Calculated properties

bare silicon (100) with p(2×2) dimer buckling, one impact of a neutral 50 eV Ar atom, incident at 55° from the normal, on a line that passes 0.80 Å from Si at the top and 1.31 Å from Si 1.4 Å below the top, slab at 0 K, depths below the host's highest atom, negative above it
functional: r2SCAN molecular dynamics
remark: one trajectory, not a mean
kinetic energy of the projectile (at 0.8 fs): 50.02 eV
kinetic energy of the projectile (at 5 fs): 49.86 eV
kinetic energy of the projectile (at 9.2 fs): 49.00 eV
kinetic energy of the projectile (at 13.5 fs): 46.41 eV
kinetic energy of the projectile (at 18 fs): 35.59 eV
kinetic energy of the projectile (at 19 fs): 31.73 eV